First-principles data

r²SCAN run on La2Pt3Al4Si2 (Cmmm) finished: ε_2 at 3 eV excluding the intraband (Drude) term = 9.9, ε_2 at 5 eV excluding the intraband (Drude) term = 8.1
r²SCAN run on IrPd3Al4 (P4/mmm) finished: ε_2 at 3 eV excluding the intraband (Drude) term = 8.0, ε_2 at 5 eV excluding the intraband (Drude) term = 6.2